| Crystal | Space group | Functional | S-wave velocity of the polycrystalline material [km/s] | Debye temperature from elastic constants [K] |
|---|---|---|---|---|
| Ti$_{4}$Co$_{16}$CuNi$_{3}$ | #215 | EAM (force field) | 2.871 | 412.7 |
| Ca$_{2}$MgAsSb | #36 | GGA-PBEsol | 2.653 | 291.7 |
| LaYMn2Al6 | Fm-3m | r2SCAN meta-GGA | 3.538 | 438.7 |
| Ti$_{2}$Os$_{3}$RuSi$_{2}$ | #224 | PET-OMAD-S (machine-learned potential) | 3.189 | 446.8 |
| Ta$_{2}$NbCo$_{2}$Cu | #139 | MACE-MPA-0 (machine-learned potential) | 2.036 | 280.4 |
| Li$_{4}$Si$_{2}$SeS$_{5}$ | #8 | r2SCAN meta-GGA | 2.882 | 351.2 |
| Ta$_{4}$ReWMn$_{2}$ | #25 | r2SCAN meta-GGA | 2.727 | 364.5 |
| NiCuAg$_{5}$Zn | #47 | MACE-MPA-0 (machine-learned potential) | 1.763 | 234.8 |
| Ni$_{5}$Pd$_{3}$Au$_{6}$Al$_{2}$ | #5 | EAM (force field) | 1.758 | 240.4 |
| HfZrTa4Mo2C6 | Pm | PET-MAD-S 1.6 (machine-learned potential) | 3.302 | 473.4 |
| ScCrO4 | I41/amd | GGA-PBEsol | 3.619 | 537.8 |
| Ba$_{2}$H$_{2}$BrCl$_{3}$ | #6 | PET-MAD-S 1.6 (machine-learned potential) | 1.316 | 149.8 |